Simulation summary

* BSb2Ti6 in P-62m, #189: PET-OMat-S (machine-learned potential) volume per atom 16.8 Å³/atom
* Cu3LaNiSc in P3m1, #156: r²SCAN volume per atom 17.7 Å³/atom
* Pb3PdSr in Fmm2, #42: MACE-MPA-0 (machine-learned potential) volume per atom 30.2 Å³/atom
* Al3Zr2 in P4/m, #83: GGA-PBEsol volume per atom 18.2 Å³/atom
* MgCdSTe in R3m: PET-MAD-S 1.6+D3(BJ) (machine-learned potential) volume per atom 28.4 Å³/atom
* Co2Cu4Ni5 in Cm, #8: MACE-MPA-0 (machine-learned potential) volume per atom 11.3 Å³/atom
* FeMnMo2V4 in Pmm2, #25: r²SCAN volume per atom 13.0 Å³/atom
* Nb12Ta2Ti in I4/m, #87: HSE volume per atom 17.8 Å³/atom
* Fe8Co6MnNi in Fmmm: r²SCAN volume per atom 11.5 Å³/atom
* HMgRaSb in P3m1, #156: PET-MAD-S 1.6 (machine-learned potential) volume per atom 28.0 Å³/atom
* BCo6Ti2 in Fm-3m, #225: PET-OMat-S (machine-learned potential) volume per atom 10.9 Å³/atom
* Cr3N6W2Zr in P312, #149: MS-PBEl (remark: doubtful) volume per atom 9.9 Å³/atom
* ordered ZrSi0.5Ge0.5O4 in I-4m2, #119: r²SCAN volume per atom 11.4 Å³/atom
* AlGaInN3 in Imm2, #44: LAK volume per atom 12.6 Å³/atom
* NTiW in I4_1md, #109: PET-MAD-S 1.6 (machine-learned potential) volume per atom 12.0 Å³/atom
* Ba2SrZn2Ga2 in R-3m: GGA-PBEsol volume per atom 32.1 Å³/atom